Simulation summary

K2MgCdSb2 (P-4m2)
functional: HSE06 hybrid DFT
theoretical least direct gap: 1.08 eV
theoretical band gap with spin-orbit coupling: 0.86 eV
theoretical least direct gap with spin-orbit coupling: 0.86 eV

Ag2IrF7 (C2/c)
functional: HSE06 hybrid DFT
theoretical least direct gap: 2.57 eV
theoretical band gap with spin-orbit coupling: 2.56 eV
theoretical least direct gap with spin-orbit coupling: 2.59 eV

Y2MgTe4 (C2/m)
functional: HSE06 hybrid DFT
theoretical least direct gap: 1.69 eV
theoretical band gap with spin-orbit coupling: 1.25 eV
theoretical least direct gap with spin-orbit coupling: 1.40 eV

vanadyl difluoride (P1)
functional: r²SCAN+U
theoretical least direct gap: 1.34 eV

ScGaO3 (P63cm)
functional: HSE06 hybrid DFT
theoretical least direct gap: 5.10 eV
theoretical band gap with spin-orbit coupling: 4.99 eV

KNa2AuS2 (Pnnm)
functional: HSE06 hybrid DFT
theoretical least direct gap: 3.80 eV
theoretical band gap with spin-orbit coupling: 3.54 eV
theoretical least direct gap with spin-orbit coupling: 3.69 eV

Bi2CoO5 (C2/c)
functional: HSE06 hybrid DFT
theoretical least direct gap: 0.59 eV
theoretical band gap with spin-orbit coupling: 0.59 eV

CsIn4Cl5 (C2/m)
functional: r²SCAN+rVV10
theoretical least direct gap: 2.16 eV

Ag4SeF2 (Fdd2)
functional: HSE06 hybrid DFT
theoretical least direct gap: 0.49 eV
theoretical band gap with spin-orbit coupling: 0.46 eV
theoretical least direct gap with spin-orbit coupling: 0.48 eV

BaLaCuS3 (Pnma)
functional: HSE06 hybrid DFT
theoretical least direct gap: 1.92 eV
theoretical band gap with spin-orbit coupling: 1.91 eV

K2YScS4 (P2/m)
functional: r2SCAN meta-GGA
theoretical least direct gap: 2.35 eV

LaSnSbO6 (P312)
functional: HSE06 hybrid DFT
theoretical least direct gap: 5.18 eV
theoretical band gap with spin-orbit coupling: 5.03 eV
theoretical least direct gap with spin-orbit coupling: 5.15 eV

Ba4Nd2Cd3Se10 (Cmc21)
functional: HSE06 hybrid DFT
remark: 4f levels left out
theoretical least direct gap: 2.30 eV

Ga2AlAsTe3 (Cm)
functional: HSE06 hybrid DFT
theoretical least direct gap: 0.84 eV
theoretical band gap with spin-orbit coupling: 0.74 eV
theoretical least direct gap with spin-orbit coupling: 0.74 eV

KHICl (Pm)
functional: HSE06 hybrid DFT
theoretical least direct gap: 4.99 eV
theoretical band gap with spin-orbit coupling: 4.73 eV
theoretical least direct gap with spin-orbit coupling: 4.73 eV

K6(SeO5)(SeO4) (P41212)
functional: HSE06 hybrid DFT
theoretical least direct gap: 3.75 eV
theoretical band gap with spin-orbit coupling: 3.75 eV